Computed values

an extra Mg atom in amorphous LaAlO3, mean over cells' lowest sites | PBEsol on r²SCAN geometries (remark: not checked against measurements; a learned potential made the glass; charge or spin leaves the guest in some cells; a charge between them is left out, as it didn't stay on the guest) | (+2/0) transition level above the valence band: 3.46 eV
free-standing 2H-MoS2 ML with Hf at one Mo site and an H atom adsorbed beside it | r²SCAN+rVV10 with spin–orbit coupling (remark: the same atoms are lower as another defect; such values missed their lab check) | (+1/0) donor level above the valence band: -0.22 eV | donor ionization energy (+1/0): 1.95 eV | defect level ε(+1/0) with respect to the vacuum level: -6.34 eV | acceptor ionization energy (0/-1): 0.69 eV | (0/-1) acceptor level below the conduction band: 1.04 eV | defect level ε(0/-1) with respect to the vacuum level: -5.44 eV
hexagonal germanium oxide, Mo interstitial (Mo_i) | G0W0@r²SCAN + r²SCAN relaxation energies (remark: a lower state may be missing; less sure for a partly filled d or f shell; an unsure finite-size correction; the carriers may be the host's own; a charge may not be stable; the host's gap may be too narrow; not converged with the cell's size; not checked against measurements) | (+6/+5) transition level above the valence band: 0.84 eV
hafnon (hafnium orthosilicate), In atom occupying a Si lattice site (In_Si) | r²SCAN with HSE06 band edges (remark: the host's gap may be too narrow; the carriers probably lie mostly on the host's atoms; this method missed its lab check) | (-1/-3) transition level above the valence band: 5.97 eV | (-1/-3) transition level below the conduction band: 1.28 eV